{"compound": "Na2LaAcS4", "space_group": "P2/m", "method": "r2SCAN+rVV10 shifted to the HSE06 gap", "absorption threshold for vertical transitions at α = 1 μm⁻¹ [eV]": 3.79, "theoretical absorption edge offset above E_g [eV]": 0.37, "absorption threshold for vertical transitions at α = 10 μm⁻¹ [eV]": 3.88, "absorption coefficient at 589 nm from direct transitions [per μm]": 0.00, "maximum theoretical PV efficiency for a 0.5-micrometer-thick absorber (direct absorption only) [%]": 0.3}
{"compound": "Cs₂H₂P₂O₇", "space_group": "C2/c, no. 15", "method": "r2SCAN shifted to the HSE06 gap", "absorption threshold for vertical transitions at α = 1 μm⁻¹ [eV]": 8.10, "theoretical absorption edge offset above E_g [eV]": 1.04, "absorption threshold for vertical transitions at α = 10 μm⁻¹ [eV]": 8.76, "absorption coefficient at 589 nm from direct transitions [per μm]": 0.00, "maximum theoretical PV efficiency for a 0.5-micrometer-thick absorber (direct absorption only) [%]": 0.0}
{"compound": "NaGaCl4", "space_group": "P212121", "method": "r2SCAN+rVV10 shifted to the HSE06 gap", "absorption threshold for vertical transitions at α = 1 μm⁻¹ [eV]": 5.92, "theoretical absorption edge offset above E_g [eV]": 0.03, "absorption threshold for vertical transitions at α = 10 μm⁻¹ [eV]": 6.49, "absorption coefficient at 589 nm from direct transitions [per μm]": 0.00, "maximum theoretical PV efficiency for a 0.5-micrometer-thick absorber (direct absorption only) [%]": 0.0}
{"compound": "Ag(NH₃)₂F·2NH₃", "space_group": "Pnna, no. 52", "method": "r2SCAN+rVV10 shifted to the HSE06 gap", "absorption threshold for vertical transitions at α = 1 μm⁻¹ [eV]": 4.75, "theoretical absorption edge offset above E_g [eV]": 0.30, "absorption threshold for vertical transitions at α = 10 μm⁻¹ [eV]": 5.31, "absorption coefficient at 589 nm from direct transitions [per μm]": 0.00, "maximum theoretical PV efficiency for a 0.5-micrometer-thick absorber (direct absorption only) [%]": 0.0}
{"compound": "Ca₃Be₂(HPO₄)₂(PO₄)₂·4H₂O", "space_group": "P2₁/c, no. 14", "method": "r2SCAN shifted to the HSE06 gap", "absorption threshold for vertical transitions at α = 1 μm⁻¹ [eV]": 8.35, "theoretical absorption edge offset above E_g [eV]": 1.11, "absorption threshold for vertical transitions at α = 10 μm⁻¹ [eV]": 8.94, "absorption coefficient at 589 nm from direct transitions [per μm]": 0.00, "maximum theoretical PV efficiency for a 0.5-micrometer-thick absorber (direct absorption only) [%]": 0.0}
{"compound": "C₈H₁₂CdN₁₀O₂", "space_group": "Cc, no. 9", "method": "r2SCAN+rVV10 shifted to the HSE06 gap", "absorption threshold for vertical transitions at α = 1 μm⁻¹ [eV]": 5.76, "theoretical absorption edge offset above E_g [eV]": 0.07, "absorption threshold for vertical transitions at α = 10 μm⁻¹ [eV]": 5.77, "absorption coefficient at 589 nm from direct transitions [per μm]": 0.00, "maximum theoretical PV efficiency for a 0.5-micrometer-thick absorber (direct absorption only) [%]": 0.0}
{"compound": "C₁₇H₁₈Br₂N₂O", "space_group": "C2/c, no. 15", "method": "r2SCAN+rVV10 shifted to the HSE06 gap", "absorption threshold for vertical transitions at α = 1 μm⁻¹ [eV]": 2.97, "theoretical absorption edge offset above E_g [eV]": 0.06, "absorption threshold for vertical transitions at α = 10 μm⁻¹ [eV]": 3.08, "absorption coefficient at 589 nm from direct transitions [per μm]": 0.00, "maximum theoretical PV efficiency for a 0.5-micrometer-thick absorber (direct absorption only) [%]": 4.6}
{"compound": "bismuth chromite (BiCrO₃)", "space_group": "P2₁/c, no. 14", "method": "r2SCAN+U shifted to the HSE06 gap", "absorption threshold for vertical transitions at α = 1 μm⁻¹ [eV]": 3.02, "theoretical absorption edge offset above E_g [eV]": 0.16, "absorption threshold for vertical transitions at α = 10 μm⁻¹ [eV]": 3.56, "absorption coefficient at 589 nm from direct transitions [per μm]": 0.00, "maximum theoretical PV efficiency for a 0.5-micrometer-thick absorber (direct absorption only) [%]": 4.2}
{"compound": "SrMnInCl₅", "space_group": "C2/c, no. 15", "method": "r2SCAN+U+rVV10 shifted to the HSE06 gap", "absorption threshold for vertical transitions at α = 1 μm⁻¹ [eV]": 4.65, "theoretical absorption edge offset above E_g [eV]": 0.07, "absorption threshold for vertical transitions at α = 10 μm⁻¹ [eV]": 4.86, "absorption coefficient at 589 nm from direct transitions [per μm]": 0.00, "maximum theoretical PV efficiency for a 0.5-micrometer-thick absorber (direct absorption only) [%]": 0.0}
{"compound": "RbInCrCl₆", "space_group": "C2, no. 5", "method": "r2SCAN+U+rVV10 shifted to the HSE06 gap", "absorption threshold for vertical transitions at α = 1 μm⁻¹ [eV]": 3.04, "theoretical absorption edge offset above E_g [eV]": 0.02, "absorption threshold for vertical transitions at α = 10 μm⁻¹ [eV]": 4.75, "absorption coefficient at 589 nm from direct transitions [per μm]": 0.00, "maximum theoretical PV efficiency for a 0.5-micrometer-thick absorber (direct absorption only) [%]": 0.7}
{"compound": "Rb3Cr(O2)4", "space_group": "I-42m", "method": "r2SCAN shifted to the HSE06 gap", "absorption threshold for vertical transitions at α = 1 μm⁻¹ [eV]": 3.98, "theoretical absorption edge offset above E_g [eV]": 0.03, "absorption threshold for vertical transitions at α = 10 μm⁻¹ [eV]": 4.29, "absorption coefficient at 589 nm from direct transitions [per μm]": 0.00, "maximum theoretical PV efficiency for a 0.5-micrometer-thick absorber (direct absorption only) [%]": 0.0}
{"compound": "manganese gallium oxide (MnGa₂O₄)", "space_group": "C2/m, no. 12", "method": "r2SCAN+U shifted to the HSE06 gap", "absorption threshold for vertical transitions at α = 1 μm⁻¹ [eV]": 3.99, "theoretical absorption edge offset above E_g [eV]": 0.93, "absorption threshold for vertical transitions at α = 10 μm⁻¹ [eV]": 5.29, "absorption coefficient at 589 nm from direct transitions [per μm]": 0.00, "maximum theoretical PV efficiency for a 0.5-micrometer-thick absorber (direct absorption only) [%]": 0.4}
{"compound": "Cs₆PbCl₈", "space_group": "R3̄, no. 148", "method": "r2SCAN shifted to the HSE06 gap + SOC", "absorption threshold for vertical transitions at α = 1 μm⁻¹ [eV]": 4.59, "theoretical absorption edge offset above E_g [eV]": 0.03, "absorption threshold for vertical transitions at α = 10 μm⁻¹ [eV]": 4.59, "absorption coefficient at 589 nm from direct transitions [per μm]": 0.00, "maximum theoretical PV efficiency for a 0.5-micrometer-thick absorber (direct absorption only) [%]": 0.0}
{"compound": "SrZr₆O₂F₂₂", "space_group": "P6₃mc, no. 186", "method": "r2SCAN shifted to the HSE06 gap", "absorption threshold for vertical transitions at α = 1 μm⁻¹ [eV]": 6.78, "theoretical absorption edge offset above E_g [eV]": 0.00, "absorption threshold for vertical transitions at α = 10 μm⁻¹ [eV]": 7.22, "absorption coefficient at 589 nm from direct transitions [per μm]": 0.00, "maximum theoretical PV efficiency for a 0.5-micrometer-thick absorber (direct absorption only) [%]": 0.0}
{"compound": "C₁₃H₁₉NO₇", "space_group": "P2₁, no. 4", "method": "r2SCAN+rVV10 shifted to the HSE06 gap", "absorption threshold for vertical transitions at α = 1 μm⁻¹ [eV]": 4.65, "theoretical absorption edge offset above E_g [eV]": 0.00, "absorption threshold for vertical transitions at α = 10 μm⁻¹ [eV]": 4.90, "absorption coefficient at 589 nm from direct transitions [per μm]": 0.00, "maximum theoretical PV efficiency for a 0.5-micrometer-thick absorber (direct absorption only) [%]": 0.0}
{"compound": "ordered K₁.₅Na₀.₅HfS₃", "space_group": "C2/m, no. 12", "method": "r2SCAN shifted to the HSE06 gap", "absorption threshold for vertical transitions at α = 1 μm⁻¹ [eV]": 3.59, "theoretical absorption edge offset above E_g [eV]": 0.38, "absorption threshold for vertical transitions at α = 10 μm⁻¹ [eV]": 3.66, "absorption coefficient at 589 nm from direct transitions [per μm]": 0.00, "maximum theoretical PV efficiency for a 0.5-micrometer-thick absorber (direct absorption only) [%]": 0.9}
{"compound": "KNaS₂O₇", "space_group": "P1̄, no. 2", "method": "r2SCAN shifted to the HSE06 gap", "absorption threshold for vertical transitions at α = 1 μm⁻¹ [eV]": 8.60, "theoretical absorption edge offset above E_g [eV]": 1.09, "absorption threshold for vertical transitions at α = 10 μm⁻¹ [eV]": 9.25, "absorption coefficient at 589 nm from direct transitions [per μm]": 0.00, "maximum theoretical PV efficiency for a 0.5-micrometer-thick absorber (direct absorption only) [%]": 0.0}
{"compound": "FrNaF₂", "space_group": "P4/nmm, no. 129", "method": "r2SCAN shifted to the HSE06 gap + SOC", "absorption threshold for vertical transitions at α = 1 μm⁻¹ [eV]": 7.12, "theoretical absorption edge offset above E_g [eV]": 0.42, "absorption threshold for vertical transitions at α = 10 μm⁻¹ [eV]": 8.01, "absorption coefficient at 589 nm from direct transitions [per μm]": 0.00, "maximum theoretical PV efficiency for a 0.5-micrometer-thick absorber (direct absorption only) [%]": 0.0}
{"compound": "Li2PbThCl8", "space_group": "P-1", "method": "r2SCAN shifted to the HSE06 gap + SOC", "absorption threshold for vertical transitions at α = 1 μm⁻¹ [eV]": 4.63, "theoretical absorption edge offset above E_g [eV]": 0.02, "absorption threshold for vertical transitions at α = 10 μm⁻¹ [eV]": 4.64, "absorption coefficient at 589 nm from direct transitions [per μm]": 0.00, "maximum theoretical PV efficiency for a 0.5-micrometer-thick absorber (direct absorption only) [%]": 0.0}
{"compound": "KAsP2O8", "space_group": "P-3", "method": "r2SCAN shifted to the HSE06 gap", "absorption threshold for vertical transitions at α = 1 μm⁻¹ [eV]": 5.79, "theoretical absorption edge offset above E_g [eV]": 0.30, "absorption threshold for vertical transitions at α = 10 μm⁻¹ [eV]": 5.93, "absorption coefficient at 589 nm from direct transitions [per μm]": 0.00, "maximum theoretical PV efficiency for a 0.5-micrometer-thick absorber (direct absorption only) [%]": 0.0}
{"compound": "Cs2TlCl5", "space_group": "Pnma", "method": "r2SCAN+rVV10 shifted to the HSE06 gap", "absorption threshold for vertical transitions at α = 1 μm⁻¹ [eV]": 3.17, "theoretical absorption edge offset above E_g [eV]": 0.18, "absorption threshold for vertical transitions at α = 10 μm⁻¹ [eV]": 3.50, "absorption coefficient at 589 nm from direct transitions [per μm]": 0.00, "maximum theoretical PV efficiency for a 0.5-micrometer-thick absorber (direct absorption only) [%]": 3.0}
{"compound": "C₁₂H₁₀N₄O₂", "space_group": "P2₁/c, no. 14", "method": "r2SCAN+rVV10 shifted to the HSE06 gap", "absorption threshold for vertical transitions at α = 1 μm⁻¹ [eV]": 3.96, "theoretical absorption edge offset above E_g [eV]": 0.16, "absorption threshold for vertical transitions at α = 10 μm⁻¹ [eV]": 4.08, "absorption coefficient at 589 nm from direct transitions [per μm]": 0.00, "maximum theoretical PV efficiency for a 0.5-micrometer-thick absorber (direct absorption only) [%]": 0.0}
{"compound": "TlMgAlCl₆", "space_group": "P312, no. 149", "method": "r2SCAN shifted to the HSE06 gap + SOC", "absorption threshold for vertical transitions at α = 1 μm⁻¹ [eV]": 4.94, "theoretical absorption edge offset above E_g [eV]": 0.06, "absorption threshold for vertical transitions at α = 10 μm⁻¹ [eV]": 5.22, "absorption coefficient at 589 nm from direct transitions [per μm]": 0.00, "maximum theoretical PV efficiency for a 0.5-micrometer-thick absorber (direct absorption only) [%]": 0.0}
{"compound": "lead bismuth oxyiodide (PbBiO₂I)", "space_group": "I4mm, no. 107", "method": "r2SCAN shifted to the HSE06 gap", "absorption threshold for vertical transitions at α = 1 μm⁻¹ [eV]": 3.06, "theoretical absorption edge offset above E_g [eV]": 0.43, "absorption threshold for vertical transitions at α = 10 μm⁻¹ [eV]": 3.20, "absorption coefficient at 589 nm from direct transitions [per μm]": 0.00, "maximum theoretical PV efficiency for a 0.5-micrometer-thick absorber (direct absorption only) [%]": 3.2}